Computed values

When a NiSb(10-10)/NaCl(100) stack is calculated with r2SCAN+rVV10 (remark: this method failed a lab check: work of separation), the work of interfacial separation is 0.224 J m-2.